DFT results

PBEsol on r2SCAN+rVV10 geometries predicts that (001)-oriented polar orthorhombic Hf0.5Zr0.5O2 (space group Pca2_1) between short-circuited titanium-terminated TiN(111) electrodes (8 cation planes (ordered alloy), rock-salt TiN under strain to fit the film, abrupt single-domain interfaces, polarization taken relative to cubic fluorite, Mo for the metal of the electrode's first plane at the top interface, polarized toward the top interface) (remark: not checked against measurements; the reference film became distorted at an interface) has a change in the top-interface n-type Schottky barrier height relative to the unmodified interface of 1.38 eV.